First-principles data

Formula & Space group & System & Functional & Remark & Result \\
\hline
ScNb2B4 & Immm & (100) surface, 7.8 Å film & HISS & doubtful: it includes the strain energy of another functional's geometry & surface energy 3.79 J m⁻² \\
BiRhBr6 & - & neutral V_Bi center in a sheet, 32-atom simulation cell & DFT-PBEsol & - & total spin magnetic moment of the cell 3 μ_B; largest single-site spin moment (m_max) 0.337 μ_B \\